Crystal	System	Method	Remark	Result
a-HfO$_{2}$ with a surface OH coverage of 6.7 per nm²	reaction O-H* + HfCl4 → O-HfCl3* + HCl at a full inhibitor layer of (dimethylamino)trimethylsilane (bound by SiMe3(NMe2) + H* → SiC3H9* + C2H7N; 2.5 per nm²), A = 1.19 nm², P = 10 Pa	transition-state theory on rev-vdW-DF2//r2SCAN+rVV10	not checked against measurements; one patch of a glass that a learned potential made; with estimated vibrations	log10 of the net rate per site in s⁻¹, ignoring competing reactions (150 °C) -2.5; log10 of the net rate per site in s⁻¹, ignoring competing reactions (250 °C) -2.4; log10 of the net rate per site in s⁻¹, ignoring competing reactions (350 °C) -2.3
amorphous InGaZnO4 of low density (5.24 g/cm³)	O atom (bonded to 1 Ga and 3 Zn; 3.46 Å from the defect) at interstitial H (charge -1; as a hydroxyl; nearest metals Ga at 2.5 Å, In at 2.8 Å, Zn at 3.1 Å, Ga at 3.2 Å and Zn at 5.4 Å)	DFT (r2SCAN)	not checked against measurements; a learned potential made the glass; it may ionize in a larger cell; metals trap two of the electrons, and in HSE06 such forms are almost never as stable as charge +1; includes a lasting rearrangement of the glass; without the cell's charged background, about 0.2 eV higher per unit of positive charge; with the core hole its sign may differ	initial-state O 1s binding-energy shift (relative to its element's mean in the defect-free film) 0.69 eV; initial-state O 1s binding-energy shift (relative to the same atom without the defect) 0.10 eV